Calculated properties

We ran r2SCAN with spin–orbit coupling on monoclinic Ga2 Se2 Te1 [Cc] and found that its thermopower S (undoped, T = 900 K) is -429 μV K⁻¹. When holes in orthorhombic Ba1 Cu2 P4 [Fddd] is calculated with r2SCAN with spin–orbit coupling (remark: The undoped crystal's own electrons and holes change the coefficient by 10 μV/K or more up to 10²¹ per cm³ at 300 K, up to 10²¹ at 600 K and up to 10²¹ at 900 K, and the second set's often at heavier doping and lower temperature too. Those values, of which some even have their sign reversed, hang on the overlap, and on giving electrons and holes the same relaxation time. r2SCAN can close a real gap. HSE06 gives these bands no gap), the thermoelectric power (TEP) at 900 K with doping of 1e+18 per cubic centimetre is 1 μV K⁻¹, the thermoelectric power (TEP) at 900 K with doping of 1e+19 per cubic centimetre is 2 μV K⁻¹, the thermoelectric power (TEP) at 900 K with doping of 1e+20 per cubic centimetre is 6 μV K⁻¹ and the thermoelectric power (TEP) at 900 K with doping of 1e+21 per cubic centimetre is 32 μV K⁻¹. When tetragonal Al1 Se2 Sn1 [I4/mcm] is calculated with HSE06 with spin–orbit coupling, the intrinsic a-axis thermopower at 300 K is -35 μV K⁻¹, the intrinsic a-axis thermopower at 600 K is -64 μV K⁻¹, the intrinsic a-axis thermopower at 900 K is -85 μV K⁻¹, the c-axis Seebeck coefficient α_c (undoped, T = 300 K) is 7 μV K⁻¹, the c-axis Seebeck coefficient α_c (undoped, T = 600 K) is 15 μV K⁻¹ and the c-axis Seebeck coefficient α_c (undoped, T = 900 K) is 19 μV K⁻¹. When orthorhombic Na2 Pt1 S2 [Cmc2_1] (at a temperature of 300 K) is calculated with r2SCAN, the median heat-carrier speed in the least thermally conductive direction is 1.3 km/s and the median lifetime of phonons carrying heat along the worst-conducting direction is 10 ps.